We ran PBEsol+DMFT on a trigonal Co3 Fe1 Ni2(11-20) slab (space group P3m1) (film thickness 3.7 Å) and found that its largest paramagnetic-state d-shell local moment at long times is 2.610 μB and its highest instantaneous on-site magnetic moment of the d electrons is 2.821 μB.
We ran PBEsol+DMFT on a monoclinic Te4 V1 Zr2(0 0 1) slab (space group C2/m) (film thickness 12.1 Å) and found that its largest paramagnetic-state d-shell local moment at long times is 2.557 μB and its highest instantaneous on-site magnetic moment of the d electrons is 2.892 μB.
When trigonal Co1 Fe3 Ge6 Mn6 (space group P312) is calculated with PBEsol+DMFT, the largest paramagnetic-state d-shell local moment at long times is 2.699 μB and the highest instantaneous on-site magnetic moment of the d electrons is 3.084 μB.
We ran PBEsol+DMFT on the (101) surface of Fe2Ge (space group I4/mmm) (11.3 Å film) and found that its largest paramagnetic-state d-shell local moment at long times is 2.452 μB and its highest instantaneous on-site magnetic moment of the d electrons is 2.668 μB.
We ran PBEsol+DMFT on a tetragonal Al2 Co3 Ti1(1 1 0) slab (space group P4/mmm) (film thickness 4.1 Å) and found that its largest paramagnetic-state d-shell local moment at long times is 0.510 μB, its highest instantaneous on-site magnetic moment of the d electrons is 1.609 μB and its quasiparticle mass enhancement 1/Z is 1.623.
We ran PBEsol+DMFT on tetragonal Co2 P1 Si1 Y1 (space group I4mm) and found that its largest paramagnetic-state d-shell local moment at long times is 0.240 μB and its highest instantaneous on-site magnetic moment of the d electrons is 1.371 μB.
We ran PBEsol+DMFT on a tetragonal Co3 Cr1(1 0 0) slab (space group I4/mmm) (film thickness 5.2 Å) and found that its largest paramagnetic-state d-shell local moment at long times is 2.742 μB and its highest instantaneous on-site magnetic moment of the d electrons is 3.281 μB.
When a tetragonal Fe1 Ga1 Mn1(1 1 0) slab (space group I4mm) (film thickness 3.7 Å) is calculated with PBEsol+DMFT, the largest paramagnetic-state d-shell local moment at long times is 3.386 μB and the highest instantaneous on-site magnetic moment of the d electrons is 3.570 μB.
When cubic Ag1 Al4 Co3 (space group Im-3m) is calculated with PBEsol+DMFT, the largest paramagnetic-state d-shell local moment at long times is 0.306 μB, the highest instantaneous on-site magnetic moment of the d electrons is 1.352 μB and the quasiparticle mass enhancement 1/Z is 1.608.
When a film with its surfaces parallel to the (111) planes of Mn3 Sb1 (approx. thickness 9 Å, Ni instead of the outermost Mn) is calculated with PBEsol+DMFT, the largest paramagnetic-state d-shell local moment at long times is 2.649 μB and the highest instantaneous on-site magnetic moment of the d electrons is 3.056 μB.
We ran PBEsol+DMFT on La-site Sc (Sc_{La}) in tetragonal As4 Co3 La2 Rh1 (space group P-4m2) (x_Sc = 25%) and found that its largest paramagnetic-state d-shell local moment at long times is 0.570 μB and its highest instantaneous on-site magnetic moment of the d electrons is 1.512 μB.
We ran PBEsol+DMFT on LaMnSiN (space group P4/nmm) and found that its largest paramagnetic-state d-shell local moment at long times is 1.962 μB and its highest instantaneous on-site magnetic moment of the d electrons is 2.627 μB.
When a neutral N vacancy (Vac_{N}) (site 1 of 3) in triclinic Br2 N3 S2 V1 (space group P-1) (supercell size: 32 atoms) is calculated with PBEsol+DMFT, the largest paramagnetic-state d-shell local moment at long times is 0.780 μB and the highest instantaneous on-site magnetic moment of the d electrons is 1.739 μB.
When tetragonal Au1 Ni1 Sn4 (space group P4/mmm) is calculated with PBEsol+DMFT, the largest paramagnetic-state d-shell local moment at long times is 0.041 μB, the highest instantaneous on-site magnetic moment of the d electrons is 0.952 μB and the quasiparticle mass enhancement 1/Z is 1.074.
We ran PBEsol+DMFT on Ir substituting for Co (next to 4 Al and 4 Co) in Co3Al (space group Fm-3m) (1 in 24) and found that its largest paramagnetic-state d-shell local moment at long times is 1.600 μB and its highest instantaneous on-site magnetic moment of the d electrons is 1.872 μB.
When Co2NiAl3 (space group P3m1) is calculated with PBEsol+DMFT, the largest paramagnetic-state d-shell local moment at long times is 0.535 μB, the highest instantaneous on-site magnetic moment of the d electrons is 1.506 μB and the quasiparticle mass enhancement 1/Z is 1.798.